Calculated properties

c-In2O3, Ge_In–Zn_In complex, charge +1, spin 1/2, on the In site with 6 O at a mean 2.18 Å and the In site with 6 O at a mean 2.19 Å, about C1 symmetry, nucleus: In with 6 O at 2.11 to 2.27 Å, 2.27 Å from the atom with the most spin / DD-PBE0 on HSE06 geometries (remark: a lower, rearranged state exists; the isotropic part lacks core polarization) / isotropic part of the ¹¹⁵In hyperfine interaction: -82.7 MHz / b(¹¹⁵In) (A∥ = a + 2b): -1.41 MHz
zinc-blende InP, Na_In, charge -1, spin 1/2, about C3v symmetry, nucleus: In with 4 P at 2.50 to 2.58 Å, 5.17 Å from the atom with the most spin, mean of 6 alike / DD-PBE0 on HSE06 geometries (remark: the isotropic part lacks core polarization) / isotropic part of the ¹¹⁵In hyperfine interaction: -7.43 MHz / b(¹¹⁵In) (A∥ = a + 2b): -0.22 MHz